Relaxed structures from a DFT study of BeO (P63mc); wurtzite structure, in tension along [2-1-10]

They can include metastable forms, forms that only their symmetry keeps from distorting, and reference structures, such as a clean host or a free molecule. Many lattices were held, and may come from another functional.

The crystal (BeO), relaxed in r2SCAN with its tensile strain held at 1% and its other strains free:
{"group": "Cmc2_1", "cell": {"a": 2.721, "b": 4.655, "c": 4.37}, "sites": [["Be", "4a", 0, 0.1666, 0.0006], ["O", "4a", 0, 0.1677, 0.6224]]}

The crystal (BeO), relaxed in r2SCAN with its tensile strain held at 2.5% and its other strains free:
{"group": "Cmc2_1", "cell": {"a": 2.762, "b": 4.637, "c": 4.362}, "sites": [["Be", "4a", 0, 0.1668, 0.001], ["O", "4a", 0, 0.1691, 0.622]]}

The crystal (BeO), relaxed in r2SCAN with its tensile strain held at 5% and its other strains free:
{"group": "Cmc2_1", "cell": {"a": 2.829, "b": 4.607, "c": 4.345}, "sites": [["Be", "4a", 0, 0.3334, 0.5013], ["O", "4a", 0, 0.3285, 0.1217]]}

The crystal (BeO), relaxed in r2SCAN with its tensile strain held at 7.5% and its other strains free:
{"group": "Cmc2_1", "cell": {"a": 2.896, "b": 4.576, "c": 4.327}, "sites": [["Be", "4a", 0, 0.1662, 0.0016], ["O", "4a", 0, 0.1739, 0.6214]]}

The crystal (BeO), relaxed in r2SCAN with its tensile strain held at 10% and its other strains free:
{"group": "Cmc2_1", "cell": {"a": 2.964, "b": 4.546, "c": 4.31}, "sites": [["Be", "4a", 0, 0.3345, 0.5018], ["O", "4a", 0, 0.3235, 0.1212]]}

The crystal (BeO), relaxed in r2SCAN with its tensile strain held at 12.5% and its other strains free:
{"group": "Cmc2_1", "cell": {"a": 3.031, "b": 4.514, "c": 4.293}, "sites": [["Be", "4a", 0, 0.3352, 0.9981], ["O", "4a", 0, 0.3211, 0.3789]]}

The crystal (BeO), relaxed in r2SCAN with its tensile strain held at 15% and its other strains free:
{"group": "Cmc2_1", "cell": {"a": 3.098, "b": 4.48, "c": 4.275}, "sites": [["Be", "4a", 0, 0.3359, 0.502], ["O", "4a", 0, 0.3186, 0.121]]}

The crystal (BeO), relaxed in r2SCAN with its tensile strain held at 17.5% and its other strains free:
{"group": "Cmc2_1", "cell": {"a": 3.166, "b": 4.446, "c": 4.256}, "sites": [["Be", "4a", 0, 0.3367, 0.998], ["O", "4a", 0, 0.3162, 0.379]]}

The crystal (BeO), relaxed in r2SCAN with its tensile strain held at 20% and its other strains free:
{"group": "Cmc2_1", "cell": {"a": 3.233, "b": 4.411, "c": 4.238}, "sites": [["Be", "4a", 0, 0.1623, 0.0019], ["O", "4a", 0, 0.1864, 0.6211]]}

The crystal (BeO), relaxed in r2SCAN with its tensile strain held at 22.5% and its other strains free:
{"group": "Cmc2_1", "cell": {"a": 3.3, "b": 4.373, "c": 4.22}, "sites": [["Be", "4a", 0, 0.3385, 0.9983], ["O", "4a", 0, 0.3111, 0.3787]]}

The crystal (BeO), relaxed in r2SCAN with its tensile strain held at 25% and its other strains free:
{"group": "Cmc2_1", "cell": {"a": 3.368, "b": 4.334, "c": 4.202}, "sites": [["Be", "4a", 0, 0.3392, 0.5016], ["O", "4a", 0, 0.3085, 0.1214]]}

The crystal (BeO), relaxed in r2SCAN with its tensile strain held at 30% and its other strains free:
{"group": "Cmc2_1", "cell": {"a": 3.502, "b": 4.246, "c": 4.169}, "sites": [["Be", "4a", 0, 0.3403, 0.5011], ["O", "4a", 0, 0.3031, 0.1219]]}

The crystal (BeO), relaxed in r2SCAN with its tensile strain held at 32.5% and its other strains free:
{"group": "Cmc2_1", "cell": {"a": 3.57, "b": 4.194, "c": 4.154}, "sites": [["Be", "4a", 0, 0.3403, 0.9992], ["O", "4a", 0, 0.3001, 0.3778]]}

The crystal (BeO), relaxed in r2SCAN with its tensile strain held at 27.5% and its other strains free:
{"group": "Cmc2_1", "cell": {"a": 3.435, "b": 4.292, "c": 4.186}, "sites": [["Be", "4a", 0, 0.3398, 0.9987], ["O", "4a", 0, 0.3059, 0.3783]]}

The crystal (BeO), relaxed in PBEsol with its tensile strain held at 1% and its other strains free:
{"group": "Cmc2_1", "cell": {"a": 2.723, "b": 4.658, "c": 4.372}, "sites": [["Be", "4a", 0, 0.3332, 0.5006], ["O", "4a", 0, 0.3323, 0.1224]]}

The crystal (BeO), relaxed in PBEsol with its tensile strain held at 2.5% and its other strains free:
{"group": "Cmc2_1", "cell": {"a": 2.764, "b": 4.639, "c": 4.363}, "sites": [["Be", "4a", 0, 0.333, 0.501], ["O", "4a", 0, 0.3307, 0.122]]}

The crystal (BeO), relaxed in PBEsol with its tensile strain held at 5% and its other strains free:
{"group": "Cmc2_1", "cell": {"a": 2.831, "b": 4.61, "c": 4.345}, "sites": [["Be", "4a", 0, 0.333, 0.5017], ["O", "4a", 0, 0.328, 0.1213]]}

The crystal (BeO), relaxed in PBEsol with its tensile strain held at 7.5% and its other strains free:
{"group": "Cmc2_1", "cell": {"a": 2.898, "b": 4.574, "c": 4.326}, "sites": [["Be", "4a", 0, 0.333, 0.5022], ["O", "4a", 0, 0.3253, 0.1208]]}

The crystal (BeO), relaxed in PBEsol with its tensile strain held at 10% and its other strains free:
{"group": "Cmc2_1", "cell": {"a": 2.966, "b": 4.543, "c": 4.31}, "sites": [["Be", "4a", 0, 0.3335, 0.9974], ["O", "4a", 0, 0.3224, 0.3796]]}

The crystal (BeO), relaxed in PBEsol with its tensile strain held at 12.5% and its other strains free:
{"group": "Cmc2_1", "cell": {"a": 3.033, "b": 4.508, "c": 4.289}, "sites": [["Be", "4a", 0, 0.3337, 0.503], ["O", "4a", 0, 0.3196, 0.12]]}

The crystal (BeO), relaxed in PBEsol with its tensile strain held at 15% and its other strains free:
{"group": "Cmc2_1", "cell": {"a": 3.101, "b": 4.472, "c": 4.269}, "sites": [["Be", "4a", 0, 0.3342, 0.9967], ["O", "4a", 0, 0.3168, 0.3803]]}

The crystal (BeO), relaxed in PBEsol with its tensile strain held at 17.5% and its other strains free:
{"group": "Cmc2_1", "cell": {"a": 3.168, "b": 4.433, "c": 4.246}, "sites": [["Be", "4a", 0, 0.3346, 0.5036], ["O", "4a", 0, 0.314, 0.1194]]}

The crystal (BeO), relaxed in PBEsol with its tensile strain held at 20% and its other strains free:
{"group": "Cmc2_1", "cell": {"a": 3.235, "b": 4.394, "c": 4.225}, "sites": [["Be", "4a", 0, 0.335, 0.9962], ["O", "4a", 0, 0.311, 0.3808]]}

The crystal (BeO), relaxed in PBEsol with its tensile strain held at 22.5% and its other strains free:
{"group": "Cmc2_1", "cell": {"a": 3.303, "b": 4.352, "c": 4.202}, "sites": [["Be", "4a", 0, 0.3353, 0.5041], ["O", "4a", 0, 0.308, 0.1189]]}

The crystal (BeO), relaxed in PBEsol with its tensile strain held at 25% and its other strains free:
{"group": "Cmc2_1", "cell": {"a": 3.37, "b": 4.306, "c": 4.179}, "sites": [["Be", "4a", 0, 0.3354, 0.5043], ["O", "4a", 0, 0.3048, 0.1187]]}

The crystal (BeO), relaxed in PBEsol with its tensile strain held at 30% and its other strains free:
{"group": "Cmc2_1", "cell": {"a": 3.505, "b": 4.193, "c": 4.129}, "sites": [["Be", "4a", 0, 0.334, 0.5052], ["O", "4a", 0, 0.2975, 0.1178]]}

The crystal (BeO), relaxed in PBEsol with its tensile strain held at 32.5% and its other strains free:
{"group": "Cmc2_1", "cell": {"a": 3.572, "b": 4.06, "c": 4.096}, "sites": [["Be", "4a", 0, 0.328, 0.5067], ["O", "4a", 0, 0.2897, 0.1163]]}

The crystal (BeO), relaxed in PBEsol with its tensile strain held at 27.5% and its other strains free:
{"group": "Cmc2_1", "cell": {"a": 3.438, "b": 4.25, "c": 4.153}, "sites": [["Be", "4a", 0, 0.3346, 0.5048], ["O", "4a", 0, 0.3011, 0.1182]]}

The crystal (BeO), relaxed in RPBE with its tensile strain held at 1% and its other strains free:
{"group": "Cmc2_1", "cell": {"a": 2.763, "b": 4.726, "c": 4.436}, "sites": [["Be", "4a", 0, 0.3333, 0.5007], ["O", "4a", 0, 0.3324, 0.1223]]}

The crystal (BeO), relaxed in RPBE with its tensile strain held at 2.5% and its other strains free:
{"group": "Cmc2_1", "cell": {"a": 2.804, "b": 4.71, "c": 4.426}, "sites": [["Be", "4a", 0, 0.1666, 0.001], ["O", "4a", 0, 0.1691, 0.622]]}

The crystal (BeO), relaxed in RPBE with its tensile strain held at 5% and its other strains free:
{"group": "Cmc2_1", "cell": {"a": 2.872, "b": 4.68, "c": 4.41}, "sites": [["Be", "4a", 0, 0.3337, 0.9987], ["O", "4a", 0, 0.3285, 0.3783]]}

The crystal (BeO), relaxed in RPBE with its tensile strain held at 7.5% and its other strains free:
{"group": "Cmc2_1", "cell": {"a": 2.941, "b": 4.653, "c": 4.392}, "sites": [["Be", "4a", 0, 0.3345, 0.5016], ["O", "4a", 0, 0.326, 0.1214]]}

The crystal (BeO), relaxed in RPBE with its tensile strain held at 10% and its other strains free:
{"group": "Cmc2_1", "cell": {"a": 3.009, "b": 4.621, "c": 4.375}, "sites": [["Be", "4a", 0, 0.165, 0.0016], ["O", "4a", 0, 0.1761, 0.6214]]}

The crystal (BeO), relaxed in RPBE with its tensile strain held at 12.5% and its other strains free:
{"group": "Cmc2_1", "cell": {"a": 3.077, "b": 4.59, "c": 4.358}, "sites": [["Be", "4a", 0, 0.3358, 0.5017], ["O", "4a", 0, 0.3216, 0.1213]]}

The crystal (BeO), relaxed in RPBE with its tensile strain held at 15% and its other strains free:
{"group": "Cmc2_1", "cell": {"a": 3.146, "b": 4.56, "c": 4.341}, "sites": [["Be", "4a", 0, 0.3369, 0.5016], ["O", "4a", 0, 0.3194, 0.1214]]}

The crystal (BeO), relaxed in RPBE with its tensile strain held at 17.5% and its other strains free:
{"group": "Cmc2_1", "cell": {"a": 3.214, "b": 4.529, "c": 4.323}, "sites": [["Be", "4a", 0, 0.338, 0.9986], ["O", "4a", 0, 0.3173, 0.3784]]}

The crystal (BeO), relaxed in RPBE with its tensile strain held at 20% and its other strains free:
{"group": "Cmc2_1", "cell": {"a": 3.282, "b": 4.498, "c": 4.308}, "sites": [["Be", "4a", 0, 0.3393, 0.5011], ["O", "4a", 0, 0.3151, 0.1219]]}

The crystal (BeO), relaxed in RPBE with its tensile strain held at 22.5% and its other strains free:
{"group": "Cmc2_1", "cell": {"a": 3.351, "b": 4.467, "c": 4.293}, "sites": [["Be", "4a", 0, 0.1594, 0.0007], ["O", "4a", 0, 0.1869, 0.6223]]}

The crystal (BeO), relaxed in RPBE with its tensile strain held at 27.5% and its other strains free:
{"group": "Cmc2_1", "cell": {"a": 3.488, "b": 4.401, "c": 4.268}, "sites": [["Be", "4a", 0, 0.3433, 0.4996], ["O", "4a", 0, 0.3092, 0.1234]]}

The crystal (BeO), relaxed in RPBE with its tensile strain held at 30% and its other strains free:
{"group": "Cmc2_1", "cell": {"a": 3.556, "b": 4.365, "c": 4.258}, "sites": [["Be", "4a", 0, 0.1555, 0.999], ["O", "4a", 0, 0.1929, 0.624]]}

The crystal (BeO), relaxed in RPBE with its tensile strain held at 25% and its other strains free:
{"group": "Cmc2_1", "cell": {"a": 3.419, "b": 4.437, "c": 4.281}, "sites": [["Be", "4a", 0, 0.342, 0.9998], ["O", "4a", 0, 0.3112, 0.3772]]}
